Calculated properties

TiV$_2$WSi$_2$ in Pm / DFT (PBEsol) / density of states within about 0.4 eV of the Fermi energy 0.716 states/eV per atom / VRH shear modulus G 62.93 GPa / polycrystalline Young's modulus (Hill) 170.4 GPa / Poisson's ratio from the Hill-averaged bulk and shear moduli 0.354 / longitudinal sound velocity v$_l$ (polycrystalline) 5.951 km s⁻¹ / transverse acoustic velocity v$_T$ in polycrystalline form 2.828 km s⁻¹
In$_2$Al$_2$Te$_5$S in Cm / r2SCAN+D3(BJ) / volume per atom 30.9 Å3/atom
CaNi$_2$ in P6$_3$/mmc / HSE03 / density of states within about 0.4 eV of the Fermi energy 0.459 states/eV per atom
CsPdBr$_3$ in C2/c, (110) facet, 19.0 Å slab / DFT (LDA) / theoretical direct band gap 0.788 eV
Fe$_4$Pd$_2$Pt$_3$ in Fmm2 / DFT (r2SCAN) / density of states within about 0.4 eV of the Fermi energy 0.705 states/eV per atom / spin polarization near E$_F$ -52.01 %
Sc$_5$In$_2$Al in I4/mmm / DFT (PBEsol) / density of states within about 0.2 eV of the Fermi energy 1.272 states/eV per atom / VRH shear modulus G 32.78 GPa / polycrystalline Young's modulus (Hill) 85.11 GPa / elastic tensor component C$_{11}$ 104.9 GPa / elastic tensor component C$_{12}$ 40.84 GPa / elastic tensor component C$_{13}$ 65.17 GPa
ordered Ta$_{1.6}$Nb$_{0.4}$C in P-1, manganese atom occupying a tantalum lattice site (MnTa) (site 1 of 4), 1/16 substitution / DFT (PBEsol) / density of states within about 0.4 eV of the Fermi energy 0.373 states/eV per atom / spin polarization near E$_F$ 2.88 % / net spin magnetisation per cell 1.448 μB / largest atomic spin magnetic moment 1.623 μB
zirconium(IV) fluoride (ZrF$_4$), isolated sheet / DFT (LDA) / CBM depth below vacuum 4.52 eV
ordered Mg$_{0.5}$Zn$_{0.5}$S in Pmc2$_1$, (010) facet, 13.5 Å slab / sX-LDA / theoretical energy gap 3.40 eV
thortveitite-type indium digermanate in C2/m, nickel atom occupying an indium lattice site (NiIn), 1/6 substitution / DFT (PBEsol) / theoretical HOMO-LUMO energy gap ΔE$_{HL}$ 0.658 eV
Mg$_4$SnSiO$_8$ in C2/m, neutral native silicon interstitial (Si$_{i}$), supercell size: 28 atoms / DFT (r2SCAN) / theoretical HOMO-LUMO energy gap ΔE$_{HL}$ 1.294 eV
Na$_2$LiCoH$_6$ in Fm-3m, (110) facet, 4.9 Å slab / DFT (PBEsol) / E$_{vac}$ − E$_{VBM}$ 4.04 eV